monoclinic Ba$_{3}$SrPd$_{4}$Te$_{4}$ (C2) by HSE06 => calculated VBM–CBM gap 0.96 eV